Simulation summary

crystal	system	functional	remark	result
InGaZnO4 in a low-density amorphous state at 4.75 g/cm³	O atom (bonded to 1 Ga and 2 Zn; 3.47 Å from the defect) at interstitial H (charge -1; as a hydroxyl; nearest metals Ga at 2.3 Å, Zn at 2.5 Å, Ga at 2.7 Å, Ga at 2.8 Å and Zn at 3.0 Å)	LAK on r2SCAN geometries	such values missed their lab check; a learned potential made the glass; it may ionize in a larger cell; metals trap two of the electrons, and in HSE06 such forms are almost never as stable as charge +1; includes a lasting rearrangement of the glass	nuclear quadrupole coupling constant C_Q of ¹⁷O 3.37 MHz
amorphous SiO2 with 4.1 OH per nm²	Al atom (bonded to 3 Cl, and to O of the surface) of intact adsorbed AlCl3, coverage 0.69 per nm²	PBEsol ΔSCF on r2SCAN+rVV10 geometries	not checked against measurements; one small patch, and a learned potential made the glass; the surface is metastable, as it has a lower form	aluminum 2p3/2 core-electron binding energy shift (ΔCEBE) from Al bonded to 3 Cl in gaseous AlCl3 -1.54 eV